DFT results

Within r²SCAN+rVV10, TaNb3Co4 [Pm] (remark: doubtful: it includes the strain energy of another functional's geometry) is found to have an energy of mixing from TaCo and NbCo in the Cmcm structure of 0.427 meV/atom.